Within r²SCAN, As substituting for Ge (site 2 of 5) in Si6CGe5 (Pm) (1 in 20) is found to have a lattice constant a of 6.545 Å, a lattice constant b of 3.804 Å, a lattice constant c of 9.243 Å, a mean distance from the doped site to its 4 nearest neighbours of 2.414 Å and a change in volume per atom of -0.103 %.
Within GGA-PBEsol, Zn4SSe3 (Cm) is found to have a lattice constant a of 6.818 Å, a lattice constant b of 3.940 Å, a lattice constant c of 13.06 Å, a density of 5.098 g/cm³, a mean distance to the nearest neighbour of 2.393 Å and a mean distance from Se to its 4 nearest neighbours of 2.429 Å.